DFT results

TASK run on nitrogen on the oxygen site with added hydrogen near the interface of a-SiO2 on a-InGaZnO4, 1.3 Å into the amorphous SiO2 from interface 1 (remark: one site in one model; shallow levels aren't counted) finished: most stable charge state over the full EF range of the a-InGaZnO4 bandgap = 0.00 e